Computed values

DFT-r2SCAN predicts that Mo2ZrBaS6 (P-6) has a V/N of 23.3 Å³/atom. DFT-r2SCAN gives Ga2NpSi (P4/mmm) a mass density of 9.05 g/cm^3, an energy above the lowest-energy combination of other phases of 82 meV/atom, a cohesion energy of 4.06 eV/atom and a N(EF) of 0.51 per eV per atom. DFT-r2SCAN predicts that Zr3Te (I-4) has a V/N of 23.0 Å³/atom. DFT-PBEsol gives ZB-SiC of thickness 7 µm with 1 × 10¹⁶ dopants per cm³ a ΔEf relative to the binaries of 0.0 meV/atom. r2SCAN+rVV10 predicts that AsTe3 (C2) has an E_f of 0.04 eV/atom. RPBE predicts that Tc2ZrSb(110) surface (Fm-3m) has a RPBE molecular adsorption energy of N2 of -1.45 eV. PBEsol predicts that HfO2: monoclinic HfO2 with 2 F and 1 N added, and 2 O removed, in charge state −1, structure 676e1d has an energy difference ΔE with respect to the starting configuration of 0.29 eV. DFT-r2SCAN predicts that Ga5CoNb (P4/mmm) has a mass density of 7.83 g/cm^3, an energy above the lowest-energy combination of other phases of 76 meV/atom, a cohesion energy of 3.83 eV/atom and a N(EF) of 0.42 per eV per atom.